Computed values

* Ba<sub>2</sub>SbI (space group P4/mmm, no. 123): revPBE+D3(BJ) volume 43.7 Å³/atom